{"compound": "(101)-oriented alpha-cristobalite SiO2 with 4.9 Q3 Si-OH surface sites per nm²", "system": "band of the Si-O stretch of OH bonded to Si (mixed with the motion of the slab's own bonds; 2 modes per cell) at the reacting site after the step O-H* + Si(nPr)Cl3 → O-SiCl3* + C3H8, 1.6 nm² surface cell", "method": "DFT-PBEsol", "remark": "not checked against measurements; the product may have lower forms; rough, from few k-points", "infrared intensity (per cell, summed over both in-plane directions) [km/mol]": 160}
{"compound": "clean (0001) surface of ruthenium", "system": "band of the wag of CH2 bonded to O and Ru (one mode per cell) at the reacting site after the step OMe* → H2C=O* + H* (earlier: OMe is adsorbed alone), 1.0 nm² surface cell", "method": "rev-vdW-DF2", "remark": "not checked against measurements; the product may have lower forms", "infrared intensity (per cell, field normal to the surface) [km/mol]": 0.4}
{"compound": "amorphous InGaZnO4 with a surface OH density of 6.9 nm⁻²", "system": "band of the bend of OH bonded to Ga (one mode per cell) at the reacting site after the step O-H* + Si(OEt)4 → O-Si(OEt)3* + EtOH, 1.2 nm² surface cell", "method": "DFT-PBEsol", "remark": "not checked against measurements; one small patch, and a learned potential made the glass; the product may have lower forms", "infrared intensity (per cell, field normal to the surface) [km/mol]": 16}
{"compound": "(0001)-oriented β-Si3N4 with 6.0 NH2 and 6.0 NH surface species per nm²", "system": "band of the N-H stretch of weakly hydrogen-bonded NH bonded to two Si (one mode per cell) at the reacting site after the step N-H* + Ru(EtCp)(dmpd) → N-Ru(EtCp)* + Hdmpd (dmpd = 2,4-dimethylpentadienyl), 1.5 nm² surface cell", "method": "rev-vdW-DF2", "remark": "not checked against measurements; the product may have lower forms", "infrared intensity (per cell, field normal to the surface) [km/mol]": 8.1}
{"compound": "hydroxylated monoclinic HfO2(-111), with 2.3 terminal OH and 2.3 bridging OH per nm²", "system": "band of the bend of OH bonded to two Hf (the lower in wavenumber of 2 such; one mode per cell) at the reacting site before the step O-H* + InMe3 → O-InMe2* + CH4, 1.3 nm² cell", "method": "rev-vdW-DF2", "remark": "not checked against measurements", "infrared intensity (per cell, field normal to the surface) [km/mol]": 29}
{"compound": "Si(001)-2×1 with adsorbed H on all spectator sites", "system": "band of the Ge-C stretch of CH3 bonded to Ge (one mode per cell) at the reacting site after the step SiH3CH3(g) → SiH3* + CH3* (at the two atoms of one dimer (bare Ge and bare Ge)), 2.4 nm² surface cell", "method": "DFT-PBEsol", "remark": "not checked against measurements; the product may have lower forms", "infrared intensity (per cell, field normal to the surface) [km/mol]": 2.1}
{"compound": "hydroxylated hexagonal La2O3(0001) at a coverage of 10.0 OH per nm²", "system": "band of the antisymmetric C-H stretch of CH3 bonded to Si (6 modes per cell) at the reacting site after the step O-H* + SiMe3(NMe2) → O-SiMe3* + HNMe2, 1.2 nm² surface cell", "method": "DFT-PBEsol", "remark": "not checked against measurements; one of several forms of this termination; the product may have lower forms; rough, from few k-points", "infrared intensity (per cell, summed over both in-plane directions) [km/mol]": 59}
{"compound": "bare α-Al2O3(0001)", "system": "band of the antisymmetric C-H stretch of CH3 bonded to Si (mixed with the antisymmetric C-H stretch of CH3 bonded to N; 4 modes per cell) at the reacting site after the step SiMe2(NMe2)2 → SiMe2(NMe2)* + NMe2*, 1.4 nm² cell", "method": "DFT-PBEsol", "remark": "not checked against measurements; other bonds also changed, which the equation doesn't show; the product may have lower forms", "infrared intensity (per cell, field normal to the surface) [km/mol]": 6.7}
{"compound": "hydroxylated MgO(111), bridging OH density 13.1/nm²", "system": "band of the Mo-O stretch of O bonded to three Mg and Mo (mixed with the symmetric Mg-O stretch of O bonded to three Mg and Mo; skeletal bend at Mg bonded to six O; one mode per cell) at the reacting site after the step O-H* + MoO2Cl2 → O-MoO2Cl* + HCl, 0.9 nm² surface cell", "method": "DFT-PBEsol", "remark": "not checked against measurements; the product may have lower forms", "infrared intensity (per cell, field normal to the surface) [km/mol]": 57}
{"compound": "clean (110) surface of molybdenum", "system": "band of the antisymmetric Mo-N stretch of N bonded to two C and two Mo (mixed with the skeletal bend at N bonded to two C and two Mo; one mode per cell) at the reacting site before the step NMe2* → NMe* + CH3* (earlier: NMe2 is adsorbed alone), 1.1 nm² surface cell", "method": "rev-vdW-DF2", "remark": "not checked against measurements", "infrared intensity (per cell, field normal to the surface) [km/mol]": 0.0}
{"compound": "Ge(111) with 100% of its topmost atoms present as Ge–H (one H each)", "system": "band of the Ge-H stretch of GeH bonded to three Ge (5 modes per cell) at the reacting site before the step Ge-H* + SiMe3(NMe2) → Ge-SiMe3* + HNMe2, 1.2 nm² surface cell", "method": "DFT-PBEsol", "remark": "not checked against measurements", "infrared intensity (per cell, field normal to the surface) [km/mol]": 110}
{"compound": "bare Co(0001)", "system": "band of the skeletal bend at C bonded to two C, Co and N (mixed with the skeletal bend at CH bonded to two C and Co; the 2nd highest in wavenumber of 3 such; one mode per cell) at the reacting site after the step aniline → NHPh* + H* (aniline dissociates at a bond to H), 0.8 nm² cell", "method": "r2SCAN+rVV10", "remark": "not checked against measurements; the product may have lower forms", "infrared intensity (per cell, field normal to the surface) [km/mol]": 0.1}
{"compound": "clean GaAs(110)", "system": "band of the rock of CH3 bonded to Si (mixed with the antisymmetric Si-C stretch of CH3 bonded to Si; the 2nd highest in wavenumber of 3 such; 2 modes per cell) at the reacting site after the step SiMe3(NMe2) → SiMe3* + NMe2*, 1.4 nm² surface cell", "method": "r2SCAN+rVV10", "remark": "not checked against measurements; the product may have lower forms", "infrared intensity (per cell, field normal to the surface) [km/mol]": 1.6}
{"compound": "bare Al(111)", "system": "band of the skeletal bend at N bonded to two Al and two C (mixed with the symmetric Al-N stretch of N bonded to two Al and two C; one mode per cell) at the reacting site after the step SiMe3* → SiMe2* + Me* (earlier: SiMe3(NMe2) dissociates at its bond to NMe2), 1.1 nm² cell", "method": "DFT-PBEsol", "remark": "not checked against measurements; the product may have lower forms", "infrared intensity (per cell, field normal to the surface) [km/mol]": 2.4}